First-principles data

r²SCAN predicts that CuO$_{4}$V$_{2}$ in #227 has a largest site-resolved magnetic moment of 1.30 μ_B, a magnetization of 0.48 T, an abs((N_↑ − N_↓)/(N_↑ + N_↓)) at E$_{F}$ of 100 % and an energy of the lowest non-ferromagnetic order relative to the ferromagnetic state of 22 meV per magnetic atom.

HSE06 gives CsSrP in P4/nmm a theoretical energy band gap of 1.97 eV.